Computed values

gas-phase dissociation MoCl4(PMe3) → MoCl4 + PMe3 / r2SCAN-D4//ωB97X-D3(BJ) (remark: not checked against measurements) / bond dissociation energy at 0 K 1.39 eV
(-111)-oriented monoclinic HfO2 after surface hydroxylation (2.3 × 10¹⁴ terminal and 2.3 × 10¹⁴ bridging OH groups/cm²), Hf atom (in C12H14Hf; bonded to 10 C, and to 2 O of the surface) of the adsorbed product of the step O-H* + O-Hf(MeCp)2(OMe)* → (O)2Hf(MeCp)2* + MeOH (earlier: Hf(MeCp)2Me(OMe) binds at O-H and loses Me as CH4), coverage = 0.76/nm2 / PBEsol ΔSCF on r2SCAN+rVV10 geometries (remark: its lab check passed, but had no case like this; the product may have lower forms; less sure for a transition metal in a compound) / core-level Hf 4f7/2 binding-energy shift (relative to the substrate's own line) 0.00 eV
HfZrO4 (Pc), interstitial P, an ordered alloy, in the lowest form on its migration path / PBEsol (remark: a rival form or path lies close; not checked against measurements) / relaxation volume (charge -1, Fermi level at the valence band top) 16.5 Å³ / relaxation volume (charge -1, Fermi level at the conduction band bottom) 14.3 Å³
4H-silicon carbide, boron–boron defect pair (B_C–B_Si), 4H polytype, charge -1, spin 1/2, on the hexagonal site of Si and the quasi-cubic site of C, about Cs symmetry, nucleus: C with 1 B at 1.70 Å and 3 Si at 1.89 to 1.91 Å, 2.94 Å from the atom with the most spin / PBEsol on HSE06 geometries / isotropic ¹³C hyperfine coupling a 7.28 MHz / axial ¹³C hyperfine coupling b (A∥ = a + 2b) 4.62 MHz / net spin on the atom (in its Voronoi cell) 0.044 electrons
SiGe (space group F-43m) doped with 2.2×10²⁰ cm⁻³ Al occupying 0.926% of the Si sublattice, ordered alloy, periodically repeated neutral dopants, lattice constants fixed at the undoped r2SCAN values, no SOC / TASK on r2SCAN geometries (remark: the same calculation in HSE06 missed its lab check) / calculated change in the band gap on doping (between the host-like band edges) -0.022 eV
bond-breaking step that turns adsorbed TiI3 into adsorbed TiI2 plus iodine adatom on Si/Ti-terminated Ti5Si3(0001) / optB88-vdW//rev-vdW-DF2 (remark: this method puts whole depositions too far uphill; the program warned about an electronic state) / reaction energy (each species adsorbed separately) -0.53 eV
amorphous indium zinc oxide (1:1 In:Zn) with one O replaced by Cl, O site originally coordinated by Zn (1.95 Å) and two In (2.05, 2.11 Å), E_F at the CBM, referenced to ½Cl2 and ½O2 / HSE06 (remark: a learned potential made the glass; not checked against measurements; one site in one model; includes a lasting rearrangement of the glass) / formation energy (charge +1) 1.27 eV / formation energy (charge -1) 3.56 eV
cubic scandium trialuminide (Pm-3m), Si_Sc at the (111) APB, 1/2[1-10] translation across the fault plane / r2SCAN (VASP) (remark: not checked against measurements; the reference site may not be converged) / segregation energy (on the site nearest the fault plane, negative if bound) -1.030 eV / change in the fault energy per 1% of sites (of the Sc sites, estimated for a dilute random solution) -15.3 mJ/m²
F at an interstitial site in amorphous In-Ga-Zn oxide (In:Ga:Zn = 1:3:2 at. ratio), Fermi level at the conduction band edge, relative to ½F2 / HISS (remark: a learned potential made the glass; not checked against measurements) / standard deviation over sites of the formation energy (charge -1) 0.22 eV
β-phase Ga2O3 (C2/m) at a doping level of 1.6×10²¹ cm⁻³ (Zr substituting for 4.17% of the Ga atoms), periodic array of neutral dopants, site beside 6 O, at the undoped r2SCAN lattice, site symmetry m / r2SCAN (remark: not checked against measurements) / change from spin-orbit coupling in the Fermi level's depth in the band (undoped host with as many electrons in rigid bands) 0.000 eV
clean GaAs(001)-c(4×4)β, reaction H2(g) → H* + H* (dissociative adsorption) at the two atoms of one dimer (bare As and bare As), the dimer is the middle one of its block, 1.28 nm² cell / transition-state theory on rev-vdW-DF2//r2SCAN+rVV10 (remark: r2SCAN+rVV10 missed its lab check on barriers) / log10 of the rate of crossing the barrier in s⁻¹ (from the gas at 1 Torr, per free site, 400 °C) -11.1 / log10 of the rate of crossing the barrier in s⁻¹ (from the gas at 1 Torr, per free site, 550 °C) -8.3 / log10 of the rate of crossing the barrier in s⁻¹ (from the gas at 1 Torr, per free site, 700 °C) -6.4
adsorbed BH2F on Mo(321) / optB88-vdW//rev-vdW-DF2 (remark: the same calculation in rev-vdW-DF2 missed its lab check) / adsorption energy (negative if bound) -1.87 eV / formation energy (against BH3(g), HF(g) and H2(g)) -3.33 eV